formula	symmetry	case	theory	remark	result	observed
ordered AgCl0.25I0.75	P3m1, #156	neutral chlorine on the iodine site (ClI) (site 2 of 3), pure-element reservoirs, 32-atom supercell	PBE+D3(BJ)	doubtful: a reported test of magnetic order or of stability may not show what is said of it	formation energy -0.15 eV	-
MgCdZnTe3 (magnesium cadmium zinc telluride)	P63mc, #186	(10-10) face, 11.6-Å-thick slab	LDA	-	conduction band minimum below the vacuum level 4.06 eV	-
marcasite-type RuP2	Pnnm	neutral Ru vacancy, 24-atom cell	optB88-vdW	-	calculated energy separation between the highest filled and lowest empty states 0.000 eV	-
rock-salt HfC	-	(001) face, 16.1-Å-thick slab	PBEsol	-	workfunction 4.21 eV	HfC (Fm-3m): work function = 4 eV